r²SCAN gives Ga₄Mg₂Ni₃ in #69 a magnetization of 0.017 T and a spin polarization of the density of states at the Fermi level of -6 %.
r²SCAN gives Co₂Ni₂Pt₇ in #2 a Ni–Pt nearest-neighbor distance of 2.60 angstrom and a Co–Pt nearest-neighbor distance of 2.61 angstrom.
r²SCAN predicts that MoPdTi₂ in #123 has a bulk elastic modulus of 173 GPa.
r²SCAN gives Au₂MnPd₆ in #2 a magnetization M of 0.0 μB per atom.
r2SCAN+rVV10 gives S₂Se₂VW in #187 a selenium electric field gradient (V_zz) of -10.3 ×10²¹ V/m², an EFG asymmetry parameter η at the Se site of 0.00, a sulfur electric field gradient (V_zz) of -5.27 ×10²¹ V/m², an EFG asymmetry parameter η at the S site of 0.00, a size of the S NMR quadrupolar coupling C_Q of 8.84 MHz and a highest nuclear quadrupole resonance frequency of sulfur of 4.42 MHz.
r²SCAN gives CdIrF6 in R-3 a G of 13.3 GPa, an elastic modulus of 34.6 GPa, a Poisson's coefficient ν of 0.30, a calculated density of 6.22 g/cm3, a hydrostatic bulk modulus of 27.2 GPa and a universal elastic anisotropy index of 4.8.
r2SCAN+U shifted to the HSE06 gap gives F₈LiPbW in #82 a photon energy at which the direct absorption coefficient reaches 1 μm⁻¹ of 4.32 eV, a computed E_onset − E_g of 1.20 eV, a photon energy at which the direct absorption coefficient reaches 10 μm⁻¹ of 5.58 eV, a direct-transition absorption coefficient α(589 nm) of 0.00 per μm and an ideal PCE at 0.5 μm absorber thickness (direct transitions only) of 0.6 %.
r²SCAN predicts that GaIr₂Li₂SiTi₂ in #115 has an ε_1 at 633 nm of 27 and an imaginary part of the dielectric function at 633 nm of 12.